Computed values

r²SCAN run on NaLaTiO4 in P4/nmm finished: rms displacement at 298 K (Na, c) = 0.110 Å, rms displacement at 298 K (Na, perpendicular to c) = 0.166 Å, rms displacement at 298 K (La, c) = 0.070 Å, rms displacement at 298 K (La, perpendicular to c) = 0.074 Å, rms displacement at 298 K (Ti, c) = 0.077 Å, rms displacement at 298 K (Ti, perpendicular to c) = 0.062 Å
r²SCAN+rVV10 run on C10H8CoN6O4S2 in P-1 finished: highest phonon frequency = 3229 cm-1, highest longitudinal phonon frequency at gamma = 3228 cm-1, mean phonon frequency = 930 cm-1, Debye temperature of the mean phonon frequency = 1783 K, widest phonon gap = 1039 cm-1, zero point energy = 172.9 meV/atom